DFT results

Compound; System; Functional; Remark; Initial-state contribution to the In 1s binding energy shift from the average over In atoms in the defect-free film [eV]; ΔE_B(In 1s, initial state) with respect to the same site in the defect-free cell [eV]
a-InGaZnO4 model prepared by cooling at 3 K/ps; "In atom (bonded to 6 O; 2.89 Å from the defect) at interstitial H (charge -1; as a hydroxyl; nearest metals In at 2.5 Å, Zn at 2.6 Å, In at 2.6 Å, Ga at 2.8 Å and Zn at 2.8 Å)"; r²SCAN; "not checked against measurements; a learned potential made the glass; it may ionize in a larger cell; metals trap two of the electrons, and in HSE06 such forms are almost never as stable as charge +1; without the cell's charged background, about 0.2 eV higher per unit of positive charge; with the core hole its sign may differ"; -0.36; -0.12